First-principles data

According to PBEsol on HSE06 geometries, La on Hf's site in HfO2 [Pca21] (charge +1, spin 1, about C1 symmetry, nucleus: Hf with 7 O at 2.02 to 2.23 Å, 2.19 Å from the atom with the most spin) (remark: a lower, rearranged state exists; the defect's images may have set the spin's place; the electron may be partly the host's own) has a ∫(ρ↑ − ρ↓) dV over the atom's Voronoi cell of -0.011 electrons.
At the DD-PBE0 on HSE06 geometries level, Sb on Si's site next to Se on Si's site in diamond cubic Si [Fd-3m] (charge 0, spin 1/2, about C3v symmetry, nucleus: Si with 4 Si at 2.34 to 2.36 Å, 5.79 Å from the atom with the most spin, mean of 3 alike) (remark: probably depends on the cell's size) shows a ∫(ρ↑ − ρ↓) dV over the atom's Voronoi cell of 0.006 electrons.